Simulation summary

* Y2Re4Si2BC (space group C2/m): PBEsol avg. distance from C to its 2 NNs 1.911 Å, avg. distance from B to its 2 NNs 2.062 Å